Computed values

Formula  Symmetry  Method  Result
V<sub>2</sub>CuAl  No. 11  r²SCAN  G 60.2 GPa; tensile modulus 161 GPa; Poisson ratio (ν) 0.33; volumetric mass density 6.06 g/cm^3; inverse volume compressibility 159 GPa; universal anisotropy index A^U 5.0
RhF<sub>4</sub>  No. 14  HSE  maximum magnitude of the atomic-sphere moment μ(Rh) 0.51 Bohr magnetons; maximum magnitude of the atomic-sphere moment μ(F) 0.16 Bohr magnetons
Cu4AuGa  Pmmn  r²SCAN  mean net atomic charge of Cu from Bader analysis 0.07 e; mean net atomic charge of Au from Bader analysis -0.67 e; mean net atomic charge of Ga from Bader analysis 0.37 e
ordered Hf<sub>0.5</sub>Ti<sub>0.5</sub>Mn  No. 123  r²SCAN  average interband ε₂ between 800 and 2500 nm 16
sodium bismuth palladium fluoride (NaBiPd2F8)  I422, No. 97  r²SCAN  2p orbital population per F atom (occupied states) 5.6; centre of gravity of the occupied F 2p states with respect to the top of the valence band -4.59 eV
K<sub>2</sub>CaNpTe<sub>4</sub>  No. 10  r²SCAN+rVV10  magnitude of the Np spin magnetic moment with spin-orbit coupling 3.12 Bohr magnetons
CsAtBr<sub>4</sub>  No. 15  r²SCAN+rVV10  electron effective mass perpendicular to the bc plane 1.4 m0; electron effective mass along the b axis 2.5 m0; m<sub>e</sub>*[001] 4.7 m0
Ruddlesden–Popper Li<sub>2</sub>CaTa<sub>2</sub>O<sub>7</sub>  No. 62  r²SCAN  theoretical band gap 3.51 eV
ordered LaGa<sub>1.5</sub>Al<sub>0.5</sub>  No. 69  r²SCAN  orbital-resolved DOS at E<sub>F</sub> for La 5d (eV⁻¹ per La atom) 0.91; orbital-resolved DOS at E<sub>F</sub> for La 4f (eV⁻¹ per La atom) 0.060; orbital-resolved DOS at E<sub>F</sub> for Ga 4s (eV⁻¹ per Ga atom) 0.009; orbital-resolved DOS at E<sub>F</sub> for Ga 4p (eV⁻¹ per Ga atom) 0.21; orbital-resolved DOS at E<sub>F</sub> for Al 3p (eV⁻¹ per Al atom) 0.24
AcNiZn2  Cmcm  r²SCAN  Drude plasma energy ħΩ_p 4.10 eV; RMS Fermi velocity 5.28 ×10⁵ m/s; figure of merit ρ<sub>0λ</sub> 16.4 ×10⁻¹⁶ Ω m²; minimum plasma frequency 3.01 eV; maximum plasma frequency 5.03 eV; ρ × λ (best axis) 11.6 ×10⁻¹⁶ Ω m²
CuFe<sub>5</sub>(PO<sub>4</sub>)<sub>6</sub>  No. 146  r²SCAN+U  closest P–O contact distance 1.51 angstrom; closest Fe–O contact distance 1.89 angstrom; closest Cu–O contact distance 1.91 angstrom
Mo<sub>2</sub>AlC MAX phase  No. 194  r²SCAN  Al quadrupolar coupling constant C<sub>Q</sub> (absolute value) 14.2 MHz; position of the highest-frequency peak in the aluminum NQR spectrum 4.25 MHz; principal component of the electric field gradient at the carbon site -0.09 ×10²¹ V/m²; C quadrupolar asymmetry parameter η<sub>Q</sub> 0.00